Computed values

Crystal & Space group & System & Method & Remark & Result \\
\hline
(110) BeSiSb$_{2}$ surface & I$\bar{4}$2d & thickness t = 8.2 Å & DFT (LDA) & doubtful: the gap is so narrow that the bands may be crossed or inverted & computed smallest direct gap 0.663 eV \\
Cu2ZnGaTe4 & I-42m & Mn substituting for Cu, 1 in 8 & DFT (r2SCAN) & - & density of states within about 0.4 eV of the Fermi level 0.375 states/eV per atom; spin polarisation near the Fermi level 7.91 %; net spin moment of the cell 4.682 μB; largest spin moment on one atom 4.403 μB \\
M-type LuTaO4 & C2/c & Ru substituting for Lu, 1 in 4 & optB88-vdW & - & net spin moment of the cell 1 μB; largest spin moment on one atom 0.828 μB \\
KRuO$_{3}$ & R$\bar{3}$m & - & DFT (r2SCAN) & - & density of states within about 0.4 eV of the Fermi level 0.374 states/eV per atom \\
Ti$_{5}$Al$_{2}$C$_{2}$N & R$\bar{3}$m & Nb replacing Ti ($\mathrm{Nb_{Ti}}$) (next to 3 C), 1-in-20 replacement & HISS & - & density of states within about 0.4 eV of the Fermi level 0.275 states/eV per atom \\
Cs2PtF4Br2 & I4/mmm & - & N12 & - & volume 25.1 Å³/atom \\
SrIrCoSi$_{2}$ & I$\bar{4}$m2 & Rh replacing Co ($\mathrm{Rh_{Co}}$), 1-in-5 replacement & DFT (r2SCAN) & - & density of states within about 0.4 eV of the Fermi level 0.341 states/eV per atom \\
MnPdTe & R3m & Mg replacing Mn ($\mathrm{Mg_{Mn}}$), 1-in-8 replacement & DFT (r2SCAN) & - & density of states within about 0.4 eV of the Fermi level 0.078 states/eV per atom; spin polarisation near the Fermi level -1.62 %; net spin moment of the cell 4.988 μB; largest spin moment on one atom 4.300 μB \\
B2 ZrZn & - & Ga replacing Zn ($\mathrm{Ga_{Zn}}$), 1-in-16 replacement & DFT (r2SCAN) & - & computed gap between filled and empty levels 0.000 eV \\
Sc2V2O7 & C2/m & Ti substituting for Sc, 1 in 6 & DFT (r2SCAN) & - & lattice constant a 6.220 Å; lattice constant b 8.852 Å; lattice constant c 5.093 Å; mean distance from the doped site to its 6 nearest neighbours 2.008 Å; change in volume per atom -1.163 % \\
KCrTe2 & R-3m & - & DFT (r2SCAN) & - & bulk modulus 36 GPa \\
MgLaNO & Pca21 & (100) surface, 11.4 Å film & HISS & - & computed band gap 2.95 eV \\
Ti3W4 & Fmm2 & (100) surface, 7.9 Å film & DFT (r2SCAN) & - & work function 3.79 eV \\
PdNi$_{2}$ & Immm & - & DFT (PBEsol) & - & magnetic moment 0.57 μB/atom \\
Nb & Im-3m & Cr substituting for Nb, 1 in 32 & DFT (r2SCAN) & - & density of states within about 0.4 eV of the Fermi level 1.345 states/eV per atom \\
WSn$_{3}$S$_{5}$Se$_{3}$ & Cm & As replacing S ($\mathrm{As_{S}}$) (site 1 of 3), 1-in-10 replacement & hybrid DFT (HSE06) & - & density of states within about 0.4 eV of the Fermi level 0.160 states/eV per atom \\